First-principles data

Compound	Symmetry	Case	Theory	Remark	Result
ZnCa₂Si	#225	-	PET-OMat-S (machine-learned potential)	-	lowest zone-centre optic mode frequency (negative when imaginary) 100.9 cm⁻¹
PbCd2SnTe4	Pmmm	-	SevenNet-l3i5 (machine-learned potential)	-	lowest zone-centre optic mode frequency (negative when imaginary) -35.01 cm⁻¹
CoNi3Cu4	P-4m2	-	PET-OMat-S (machine-learned potential)	-	lowest zone-centre optic mode frequency (negative when imaginary) 131.7 cm⁻¹
B6As	R-3m	+0.75% shear strain between [0001] and [11-20]	DFT (PBEsol)	-	lowest zone-centre optic mode frequency (negative when imaginary) 222.9 cm⁻¹; average electronic part of the relative permittivity 7.752; static refractive index n(0) averaged over directions 2.784
Cu₂PtSc	#123	-	DFT (PBEsol)	-	lowest zone-centre optic mode frequency (negative when imaginary) 127.8 cm⁻¹
LiAuSe	Cmcm	-	BEEF-vdW	doubtful: it relaxed to a cell whose proportions differ from the given one's by over 8%	lowest zone-centre optic mode frequency (negative when imaginary) -48.39 cm⁻¹
Ir₃UB₂	#191	ε_[0001] = +0.5%, uniaxial	DFT (r2SCAN)	doubtful	lowest zone-centre optic mode frequency (negative when imaginary) 63.76 cm⁻¹
Ti₂WHfSi₄	#25	-	hybrid DFT (HSE06)	-	lowest zone-centre optic mode frequency (negative when imaginary) 61.60 cm⁻¹
Ni₂PdCu₃Fe₆	#123	-	SevenNet-0 (machine-learned potential)	-	lowest zone-centre optic mode frequency (negative when imaginary) 44.67 cm⁻¹
MgPb₃Se₄	#139	-	MACE-MPA-0 (machine-learned potential)	-	lowest zone-centre optic mode frequency (negative when imaginary) -102.3 cm⁻¹
Ta₂NaKO₆	#38	(100) biaxial strain, ε = +1.5%	DFT (PBEsol)	-	lowest zone-centre optic mode frequency (negative when imaginary) 70.23 cm⁻¹; average electronic part of the relative permittivity 5.141; static refractive index n(0) averaged over directions 2.267
Sn₂Sc₃N₄	#166	-	PET-OMAD-S (machine-learned potential)	-	lowest zone-centre optic mode frequency (negative when imaginary) -78.65 cm⁻¹
MnMoVGe	#216	-	MACE-MPA-0 (machine-learned potential)	not the ground state	lowest zone-centre optic mode frequency (negative when imaginary) 162.0 cm⁻¹
Sn₃ZnIr₄Ca₂	#115	-	DFT (PBEsol)	-	lowest zone-centre optic mode frequency (negative when imaginary) 36.64 cm⁻¹
Al₅Ag₃	#8	-	DFT (PBEsol)	-	lowest zone-centre optic mode frequency (negative when imaginary) 75.51 cm⁻¹
W₃Fe	#225	-	PET-OMat-S (machine-learned potential)	-	lowest zone-centre optic mode frequency (negative when imaginary) 129.7 cm⁻¹
UKF₆	#148	-	LDA+U	doubtful	lowest zone-centre optic mode frequency (negative when imaginary) 102.7 cm⁻¹
AlYB₂O₆	#148	-	MACE-MPA-0+D3(BJ) (machine-learned potential)	-	lowest zone-centre optic mode frequency (negative when imaginary) 142.9 cm⁻¹
ZnHg₂Mg₂S₅	#160	-	PET-OMat-S (machine-learned potential)	-	lowest zone-centre optic mode frequency (negative when imaginary) 24.18 cm⁻¹
CaSn2O5	C2/c	-	rigid-ion Morse (force field)	-	lowest zone-centre optic mode frequency (negative when imaginary) -123.4 cm⁻¹
IrPbF₆	#148	-	SevenNet-l3i5 (machine-learned potential)	doubtful: it relaxed to a cell whose proportions differ from the given one's by over 8%	lowest zone-centre optic mode frequency (negative when imaginary) 69.26 cm⁻¹
Ag₂Au₆Mn	#12	-	DFT (PBEsol)	-	lowest zone-centre optic mode frequency (negative when imaginary) 49.07 cm⁻¹
PtNiW₂	#47	-	MACE-MPA-0 (machine-learned potential)	-	lowest zone-centre optic mode frequency (negative when imaginary) 66.92 cm⁻¹
CrIr2Ni9	P4/mmm	-	DFT (PBEsol)	-	lowest zone-centre optic mode frequency (negative when imaginary) 93.17 cm⁻¹
Ir₂FeCd	#225	-	SOGGA	-	lowest zone-centre optic mode frequency (negative when imaginary) 138.0 cm⁻¹
Ru₁₂LaB₆	#166	-	DFT (PBEsol)	-	lowest zone-centre optic mode frequency (negative when imaginary) 93.87 cm⁻¹
AlHf₇N₂	#225	-	DFT (PBEsol)	-	lowest zone-centre optic mode frequency (negative when imaginary) 51.80 cm⁻¹
Mo₃Cr₄Nb₂	#164	-	SevenNet-0 (machine-learned potential)	-	lowest zone-centre optic mode frequency (negative when imaginary) 85.53 cm⁻¹
MnAg₂MgO₄	#10	-	DFT (PBEsol)	-	lowest zone-centre optic mode frequency (negative when imaginary) 84.25 cm⁻¹
C₃H₉In	#86	at a pressure of 3 GPa	rVV10	-	lowest zone-centre optic mode frequency (negative when imaginary) -111.0 cm⁻¹
SnPdCuAg	#47	-	PET-OMat-S (machine-learned potential)	-	lowest zone-centre optic mode frequency (negative when imaginary) 46.36 cm⁻¹
PtLaBa	#129	-	DFT (PBEsol)	-	lowest zone-centre optic mode frequency (negative when imaginary) 25.48 cm⁻¹